1. TiMoS4 [P-6m2], neutral native S interstitial (S_i), 24-site supercell: GFN1-xTB (tight binding) (remark: doubtful: it relaxed to a cell whose proportions differ from the given one's by over 8%) N(E) within ~0.4 eV of E_F 0.374 states/eV per atom
2. PbSi2GeSn2 [P3m1]: DFT-PBEsol N(E) within ~0.4 eV of E_F 0.085 states/eV per atom, enthalpy of mixing ΔH_mix from the P3m1 end members Si3GeSn2 and Pb3GeSn2 55.42 meV per atom
3. TaInS2 [P3m1]: DFT-PBEsol N(E) within ~0.4 eV of E_F 0.344 states/eV per atom
4. HfZrS2Te2 [Pm], neutral Zr vacancy (VZr), 24-site supercell: rev-vdW-DF2 N(E) within ~0.4 eV of E_F 0.353 states/eV per atom
5. jacutingaite Pt2HgSe3: DFT (r2SCAN) N(E) within ~0.4 eV of E_F 0.162 states/eV per atom
6. CoNiSi [Pnma]: DFT-PBEsol N(E) within ~0.4 eV of E_F 0.732 states/eV per atom
7. NbMoTe4 [P-6m2], under +2.4% of biaxial strain in the (0001) plane: r²SCAN+rVV10 N(E) within ~0.4 eV of E_F 0.417 states/eV per atom
8. HfTi2N3 [P-3m1], neutral Ti on the Hf site (TiHf), 24-site supercell: TPSS N(E) within ~0.4 eV of E_F 0.391 states/eV per atom
9. HfZrTiN3 [P3m1], W-on-Zr substitution (WZr), 1-in-4 replacement: DFT-PBEsol N(E) within ~0.4 eV of E_F 0.355 states/eV per atom
10. WSiC2 [P3m1], neutral W vacancy (VW), 36-site supercell: DFT (LDA) N(E) within ~0.4 eV of E_F 0.338 states/eV per atom
11. NbS [P-3m1]: SCAN N(E) within ~0.4 eV of E_F 0.601 states/eV per atom
12. Fe2O3 [R-3c]: SCAN N(E) within ~0.4 eV of E_F 0.741 states/eV per atom, spin polarization P close to the Fermi level -14.73 %, largest single-site spin moment (m_max) 3.326 μB; vs experiment: Fe2O3 (α, R-3c): ordered moment = 4.9 μB (for Fe, 4.2 K)